DFT results

| Compound | Space group | Method | Result |
|---|---|---|---|
| LaAg2 | P6/mmm | DFT-r2SCAN | G 16.1 GPa; elastic modulus (E) 44.2 GPa; transverse contraction ratio 0.38; crystal density 7.93 g/cm³; bulk modulus −V(∂P/∂V) 52.0 GPa; universal anisotropy index A^U 0.70 |
| Y6AsP2Se3 | C2/m | DFT-r2SCAN | L* 47; redness (a*) -10; CIELAB b* (+ yellow, − blue) -16; C* (CIELAB color) 19 |
| CuZn2Ga | Cmcm | DFT-r2SCAN | L* 89; redness (a*) -1; CIELAB b* (+ yellow, − blue) -1; C* (CIELAB color) 2 |
| K₃TlS₃ | C2/m, monoclinic | r²SCAN+rVV10 | atomic volume 30.8 Å3/atom |